PBEsol run on SnCuGd3S7 (P63), neutral gadolinium-site vacancy (V_Gd), simulation box of 24 atoms finished: average nearest-neighbor outward relaxation at the defect site = 0.094 Å, displacement d_max of the most displaced host atom = 0.682 Å
PBEsol run on Zn2SeTe (P3m1), bromine at the tellurium position (Br_Te) (site 4 of 4), 1 out of 12 (remark: doubtful) finished: substitution energy = 0.6 eV
r²SCAN run on GaTi2C MAX phase (P63/mmc), antimony at the gallium position (Sb_Ga), 1 out of 8 finished: N(E) within ~0.4 eV of E_F = 0.335 states/eV per atom
r²SCAN run on AlPrH6 (R-3m), (11-20) surface, 9.4 Å thin film (remark: doubtful: it includes the strain energy of another functional's geometry) finished: γ_surf = 0.5 J m⁻²
r²SCAN run on CuRu2Sc3 (P4/mmm) finished: unit cell dimension a = 3.237 Å, length of lattice vector c = 9.471 Å, crystal density = 6.701 g cm⁻³, average nearest-neighbor distance ⟨d_NN⟩ = 2.746 Å, shortest interatomic contact = 2.711 Å
vdW-DF-cx run on Al2Ga6N5P3 (Cm) finished: N(E) within ~0.4 eV of E_F = 0.036 states/eV per atom
r2SCAN+SOC run on cubic perovskite MoBaO3 (Pm-3m), potassium at the barium position (K_Ba), dopant: K, 12.5% (remark: doubtful) finished: N(E) within ~0.4 eV of E_F = 0.364 states/eV per atom
HSE12s run on Ti3Te2 (I4/mmm) finished: N(E) within ~0.4 eV of E_F = 0.581 states/eV per atom
r2SCAN+D3(BJ) run on arsenic monosulfide (AsS) (P212121), neutral native arsenic interstitial (As_i), simulation box of 32 atoms finished: net μ_spin per cell = 1 μB, largest local spin magnetic moment μ_spin = 0.239 μB
revTPSS run on Ca2Cs4Cl4IBr3 (Amm2) (remark: doubtful: it includes the strain energy of another functional's geometry) finished: ΔE_f = -2.2 eV/atom
PET-OMAD-S (machine-learned potential) run on Ta4GaAlC2 (P-6m2) finished: K_0 = 188 GPa
HSE12s run on V6NbTa3Si6 (Amm2) finished: N(E) within ~0.4 eV of E_F = 0.428 states/eV per atom
MACE-MPA-0 (machine-learned potential) run on In3Mg8 (C2/m), (110) surface, 8.1 Å thin film finished: γ_surf = 0.7 J m⁻²
SevenNet-0 (machine-learned potential) run on InLa3O3 (C2/m), neutral indium-site vacancy (V_In), 28-atom supercell, elemental reference states finished: defect formation enthalpy ΔH_f = 1.0 eV
SOGGA run on WRh3 (P63/mmc), Ta substituting for W, 1 in 6 (remark: doubtful: it includes the strain energy of another functional's geometry) finished: substitution energy = -1.3 eV
r²SCAN run on SnPtSe (Pca21), (100) surface, 12.5 Å thin film finished: EA = 4.7 eV